First-principles data

| Formula | Case | Theory | E_vac − EF [eV] |
|---|---|---|---|
| NbPd8 | (100) film, about 8 Å thick ({110} on the underlying cubic axes), with Pt for the outermost Pd | HSE06 hybrid DFT | 5.44 |